Computed values

L12 AuNi3 by HISS => average volume per atom 12.6 Å³ per atom
LaCu2AsP (I4mm, tetragonal) by DFT-LDA => average volume per atom 16.8 Å³ per atom
Ag2AlGaSSe3 (P1) by DFT-LDA => electron effective mass 0.11 m_0
Ta2GaC MAX phase (P63/mmc, hexagonal), +1.2% uniaxial deformation along [1-100] by r2SCAN meta-GGA => computed energy band gap 0.00 eV
HgGaBr4 (P-1, triclinic), under 6 GPa pressure by HSE06+D3(BJ) => computed minimum direct band gap 3.326 eV
Al4P2AsSb (R3m) by DFT (PBEsol) (remark: without LO-TO splitting) => highest optical phonon frequency at Γ 443 cm-1
Cu2CdSiSeTe3 (Cm, monoclinic), -2% uniaxial deformation along [100] by HSE06 hybrid DFT => a 8.377 Å, unit cell dimension b 8.606 Å, lattice constant c 7.192 Å, D_calc 5.691 g/cc, average nearest-neighbour interatomic distance 2.475 Å, d_min(Se–first shell) 2.315 Å
Pb6SeTe5 (C2/m, monoclinic) by PET-OMAD-S (machine-learned potential) => average volume per atom 32.6 Å³ per atom
CsTl2TaO4 (Cm, monoclinic) by r2SCAN meta-GGA => hole effective mass (harmonic mean over directions) 1.436 m_0
TaCo2Cu (P4/mmm, tetragonal) by DFT-LDA => heat of formation -0.20 eV per atom
Sr2AuO2Cl (R-3m, rhombohedral) by TASK (remark: doubtful) => hole effective mass (harmonic mean over directions) 6.837 m_0
Cd4SnGeO8 (C2/m, monoclinic) by MACE-MPA-0 (machine-learned potential) => B0 121 GPa
Mg2NiGa3 (Pmm2, orthorhombic) by WC => D(E) averaged from about 0.2 eV below to about 0.2 eV above EF 0.345 states/eV per atom
PdPt5Ag2 (Immm, orthorhombic), uniaxially strained by +1.6% along [001], zero transverse strain by EAM (force field) => strain-induced change in total energy 3.329 meV atom⁻¹, uniaxial stress (+ tensile, − compressive) 4.275 GPa
Sr2Au4ZnAgAl4 (C2/m, monoclinic) by vdW-DF2 => D(E) averaged from about 0.4 eV below to about 0.4 eV above EF 0.383 states/eV per atom
In4GaPAs4 (R3m) by r2SCAN meta-GGA => lowest zone-center optical phonon frequency (negative if imaginary) 34.50 cm-1
CsRb2AsF6 (R3, rhombohedral) by CAM-B3LYP => computed energy band gap 9.12 eV
HfCu2In (Fm-3m, cubic) by BLYP => D(E) averaged from about 0.2 eV below to about 0.2 eV above EF 0.358 states/eV per atom, average Fermi velocity 6.817 10⁵ m/s
Sr2H4SeS3 (Cm) by rVV10 => average volume per atom 22.4 Å³ per atom
CaScCu2Ge2 (P-3m1) by SevenNet-0 (machine-learned potential) (remark: without LO-TO splitting) => highest optical phonon frequency at Γ 191 cm-1
Ti2CO (R3m, rhombohedral) by DFT (PBEsol) => heat of formation -1.84 eV per atom
Cd2HgZnTe4 (R3m, rhombohedral) by r2SCAN meta-GGA => average volume per atom 33.6 Å³ per atom
HfPt2Ga (P63/mmc), on the lattice of TiPt2Ga by HSE06 hybrid DFT => computed energy band gap 0.00 eV
Mn2PtGe (P4/mmm, tetragonal), -1.2% uniaxial deformation along [100] by HSE12 => lowest zone-center optical phonon frequency (negative if imaginary) 90.34 cm-1
damiaoite (PtIn2), (111)-plane biaxial strain: +1.2% by HSE06 hybrid DFT => D(E) averaged from about 0.2 eV below to about 0.2 eV above EF 0.334 states/eV per atom, average Fermi velocity 13.03 10⁵ m/s, strain-induced change in total energy 3.184 meV atom⁻¹, ⟨σ∥⟩ (tension positive) 2.009 GPa
CaCu (Cmcm, orthorhombic), in the SrCu lattice by DFT (PBEsol) (remark: without LO-TO splitting) => highest optical phonon frequency at Γ 181 cm-1
Sr2MnO2Cl2 (I4/mmm, tetragonal), uniaxially strained by +1.6% along [001], zero transverse strain by DFT (PBEsol) => lowest zone-center optical phonon frequency (negative if imaginary) 83.87 cm-1
Ca2RuZnO6 (I4/m, tetragonal) by DFT (PBEsol) => computed energy band gap 0.00 eV
InAl3N3As (R3m, rhombohedral), (0001)-plane biaxial strain: +1.5% by SCAN => D(E) averaged from about 0.2 eV below to about 0.2 eV above EF 0.090 states/eV per atom
Mg4SSeTe2 (R3m, rhombohedral) by AM05 => electron effective mass 0.21 m_0
HfPbSe3Te (P3m1, trigonal), (0001)-plane biaxial strain: +1.6% by rVV10 => lowest zone-center optical phonon frequency (negative if imaginary) 16.20 cm-1
Na4AuIBrCl (P2/m, monoclinic), +1.6% uniaxial deformation along [001] by r2SCAN meta-GGA => average volume per atom 27.3 Å³ per atom